Computed values

| Formula | Case | Functional | Remark | Result |
|---|---|---|---|---|
| TiN(111) with a full monolayer of O at the next-layer N lattice sites and 1/3 ML H bonded to O | reaction O-H* + TiCl4 → O-TiCl3* + HCl, in-plane cell area 0.93 nm², pressure of the gas 10 Pa | transition-state theory on r²SCAN+rVV10 | this method missed its lab check on sticking probabilities; a structure isn't fully relaxed | activation energy of the reaction from the adsorbed state, from the local Arrhenius slope at 250 °C 0.53 eV; log10(ν / s⁻¹) of the reaction out of the adsorbed state at 250 °C 13.8; log10 of the rate constant from the adsorbed state in s⁻¹ at 250 °C 8.7; base-10 logarithm of the reverse rate coefficient in s⁻¹ at 250 °C 9.6; lg of the reactive collision probability at the surface at 250 °C -0.7 |
| a-SiO2 with an OH site density of 4.1 sites/nm² | reaction O-H* + SiMe2(nBu)(NMe2) → O-SiMe2(nBu)* + HNMe2 (SiMe2(nBu)(NMe2) = butyl(dimethylamino)dimethylsilane), in-plane cell area 1.45 nm², pressure of the gas 10 Pa | transition-state theory on rev-vdW-DF2//r²SCAN+rVV10 | this method missed its lab check on sticking probabilities; one patch of a glass that a learned potential made; the slab has a lower form; with estimated vibrations | activation energy of the reaction from the adsorbed state, from the local Arrhenius slope at 250 °C 0.71 eV; log10 of the rate constant from the adsorbed state in s⁻¹ at 250 °C 5.0; base-10 logarithm of the reverse rate coefficient in s⁻¹ at 250 °C 6.5; lg of the reactive collision probability at the surface at 250 °C -4.0 |
| a-Si3N4 slab terminated by NH2 (4.3 nm⁻²) and NH (4.3 nm⁻²) | reaction N-H* + Hf(NMe2)4 → N-Hf(NMe2)3* + HNMe2 (Hf(NMe2)4 = tetrakis(dimethylamido)hafnium) at a full inhibitor layer of acetic acid (bound by AcOH + NH2* → C2H3O2* + NH3; 4.3 per nm²), less one molecule per cell,, in-plane cell area 1.16 nm², pressure of the gas 10 Pa | transition-state theory on r²SCAN+rVV10 | not checked against measurements; its edge-sharing tetrahedra may be unusually reactive; one patch of a glass that a learned potential made; the slab has a lower form; with estimated vibrations | activation energy of the reaction from the adsorbed state, from the local Arrhenius slope at 250 °C 1.20 eV; log10(ν / s⁻¹) of the reaction out of the adsorbed state at 250 °C 13.1; log10 of the rate constant from the adsorbed state in s⁻¹ at 250 °C 1.6; base-10 logarithm of the reverse rate coefficient in s⁻¹ at 250 °C 4.8; lg of the reactive collision probability at the surface at 250 °C -9.6 |
| a-Al2O3 with an OH site density of 7.2 sites/nm² | reaction Mo(CO)6 → Mo(CO)5* + CO at a full inhibitor layer of (dimethylamino)dimethyl(octyl)silane (bound by SiMe2(nOct)(NMe2) + H* → SiC10H23* + C2H7N; 2.7 per nm²), in-plane cell area 1.11 nm², pressure of the gas 10 Pa | transition-state theory on HSE06-D3(BJ)//r²SCAN+rVV10 | not checked against measurements; from a constrained structure, not a true saddle; one patch of a glass that a learned potential made; the slab has a lower form; with estimated vibrations | activation energy of the reaction from the adsorbed state, from the local Arrhenius slope at 250 °C 6.84 eV; log10 of the rate constant from the adsorbed state in s⁻¹ at 250 °C -53.6; lg of the reactive collision probability at the surface at 250 °C -63.1 |
| pristine Mo(110) | reaction Mo(cht)(CO)3 → Mo(cht)(CO)2* + CO* (Mo(cht)(CO)3 = tricarbonyl(cycloheptatriene)molybdenum), in-plane cell area 1.12 nm², pressure of the gas 10 Pa | transition-state theory on optB88-vdW//r²SCAN+rVV10 | r2SCAN+rVV10 missed its lab check on sticking probabilities; a higher saddle may lie on the way; the adsorbed molecule has a nearly broken bond | activation energy of the reaction from the adsorbed state, from the local Arrhenius slope at 250 °C 0.41 eV; log10 of the rate constant from the adsorbed state in s⁻¹ at 250 °C 8.5; base-10 logarithm of the per-site forward rate in s⁻¹ at 250 °C, assuming no reverse reaction 4.1 |
| bare Ru(0001) | reaction Hf(NMe2)4 → C8H23HfN4* + H* (by C-H scission; Hf(NMe2)4 = tetrakis(dimethylamido)hafnium) at a full inhibitor layer of HCOOH (bound by HCOOH → CHO2* + ½ H2; 7.6 per nm²), 1.57 nm² cell, gas at 10 Pa | transition-state theory on r²SCAN+rVV10 | not checked against measurements; the inhibitors move aside, over an unknown barrier; with estimated vibrations | activation energy of the reaction from the adsorbed state, from the local Arrhenius slope at 250 °C 0.89 eV; log10(ν / s⁻¹) of the reaction out of the adsorbed state at 250 °C 8.6; log10 of the rate constant from the adsorbed state in s⁻¹ at 250 °C 0.0; base-10 logarithm of the reverse rate coefficient in s⁻¹ at 250 °C 5.6; lg of the reactive collision probability at the surface at 250 °C -10.7 |
| pristine W(110) | reaction [C4H10O3P]* + Mo(CO)6 → [C4H10O3P]Mo(CO)5* + CO at a full inhibitor layer of butylphosphonic acid (bound by BuPO3H2 → PC4H10O3* + ½ H2; 5.4 per nm²), less one molecule per cell,, in-plane cell area 1.48 nm², pressure of the gas 10 Pa | transition-state theory on r²SCAN+rVV10 | not checked against measurements; a higher saddle may lie on the way; from a constrained structure, not a true saddle; the reference layer relaxed to a lower form; with estimated vibrations | activation energy of the reaction from the adsorbed state, from the local Arrhenius slope at 250 °C 1.85 eV; log10(ν / s⁻¹) of the reaction out of the adsorbed state at 250 °C 10.0; log10 of the rate constant from the adsorbed state in s⁻¹ at 250 °C -7.9; base-10 logarithm of the reverse rate coefficient in s⁻¹ at 250 °C 12.4; lg of the reactive collision probability at the surface at 250 °C -20.2 |
| a-HfO2 with an OH site density of 6.7 sites/nm² | reaction O-H* + ZrCl4 → O-ZrCl3* + HCl, in-plane cell area 1.19 nm², pressure of the gas 10 Pa | transition-state theory on ωB97M-V//r²SCAN+rVV10 | r2SCAN+rVV10 missed its lab check on sticking probabilities; includes a surface proton's move; one patch of a glass that a learned potential made; with estimated vibrations | activation energy of the reaction from the adsorbed state, from the local Arrhenius slope at 250 °C 1.07 eV; log10 of the rate constant from the adsorbed state in s⁻¹ at 250 °C 2.6; base-10 logarithm of the reverse rate coefficient in s⁻¹ at 250 °C 10.3 |